r²SCAN+rVV10 predicts that the etch step (*Si)Si(OH)3 + HF(g) → *SiH + SiF(OH)3(g) (HF breaking the last Si-Si back bond; once the site has reacted with 2 H2O) on Si(110), with one H on each top Si atom (1.25 nm² cell) (remark: may include the relief of strain in an etched pit) has a length of the new silicon–hydrogen bond in the reaction product of 1.49 Å.